Relaxed structures from a DFT study of the reaction Si3H8* + F* → SiH3SiH2SiH2* + HF* on Si-terminated tetragonal WSi2(112) precovered with 14.5 F per nm²

They can include metastable forms and reference structures, such as a clean host or a free molecule. Learned potentials proposed many of the starting structures, and made any amorphous part.

A slab (F18Si60W24), relaxed in rev-vdW-DF2 with the first 48 atoms held:
102
Lattice="12.8777 0 0 -3.2607 9.6582 0 0 0 27.5" pbc="T T F"
Si 3.079 3.092 6
Si 9.518 3.092 6
Si -0.154 6.311 6
Si 6.285 6.311 6
Si 3.051 9.531 6
Si 9.49 9.531 6
Si 5.51 2.3 6.67
Si 11.949 2.3 6.67
Si 2.276 5.519 6.67
Si 8.715 5.519 6.67
Si -0.957 8.739 6.67
Si 5.482 8.739 6.67
W 1.479 1.485 7.322
W 7.918 1.485 7.322
W 4.685 4.705 7.322
W 11.124 4.705 7.322
W 1.451 7.924 7.322
W 7.89 7.924 7.322
Si 3.887 0.671 7.973
Si 10.326 0.671 7.973
Si 0.654 3.89 7.973
Si 7.093 3.89 7.973
Si 3.86 7.109 7.973
Si 10.299 7.109 7.973
Si 3.085 3.098 8.643
Si 9.524 3.098 8.643
Si -0.148 6.317 8.643
Si 6.29 6.317 8.643
Si 3.057 9.537 8.643
Si 9.496 9.537 8.643
W 5.493 2.283 9.294
W 11.932 2.283 9.294
W 2.26 5.503 9.294
W 8.699 5.503 9.294
W -0.973 8.722 9.294
W 5.465 8.722 9.294
Si 1.462 1.468 9.946
Si 7.901 1.468 9.946
Si 4.668 4.688 9.946
Si 11.107 4.688 9.946
Si 1.435 7.907 9.946
Si 7.874 7.907 9.946
Si 3.893 0.676 10.616
Si 10.332 0.676 10.616
Si 0.66 3.896 10.616
Si 7.099 3.896 10.616
Si 3.866 7.115 10.616
Si 10.304 7.115 10.616
W 3.054 3.072 11.21
W 6.273 6.29 11.226
W 3.039 9.53 11.22
W 9.495 9.513 11.233
W 9.508 3.092 11.309
W -0.159 6.313 11.298
Si 5.5 8.668 11.913
Si 11.949 2.233 11.956
Si 5.478 2.29 11.96
Si 2.246 5.496 12.088
Si 8.618 5.506 12.064
Si -1.004 8.757 12.058
Si 11.065 4.686 12.505
Si 7.906 7.931 12.507
Si 7.825 1.424 12.638
Si 1.539 1.498 12.562
Si 1.518 7.946 12.561
Si 4.619 4.635 12.65
W 3.963 7.143 13.13
W 3.962 0.736 13.198
W 10.343 0.664 13.159
W 0.621 3.841 13.227
W 7.095 3.888 13.249
W 10.327 7.17 13.25
Si 3.025 3.113 13.804
Si -0.363 5.982 13.83
Si 3 9.44 13.79
Si 9.321 2.829 13.933
Si 8.864 9.04 14.449
Si 5.524 5.766 14.531
Si 5.304 9.086 14.518
Si 12.096 2.083 14.585
F 0.426 0.711 14.978
F 6.262 2.795 15.129
F 10.093 3.746 15.093
Si 8.077 5.202 15.121
F 9.444 6.154 15.099
Si -1.189 8.12 15.104
F -0.365 9.563 15.123
F 0.335 7.225 15.153
F 7.053 6.617 15.346
Si 4.997 1.723 15.363
Si 1.042 4.26 15.726
F 5.071 5.252 15.986
F 2.199 5.355 15.967
F 8.549 8.638 15.976
F 11.732 2.172 16.148
F 5.256 8.94 16.118
F 5.673 0.643 16.357
F 4.098 2.532 16.408
F -0.223 4.886 16.511
F 1.462 2.996 16.611
F 8.06 4.671 16.613
F -1.604 7.973 16.623
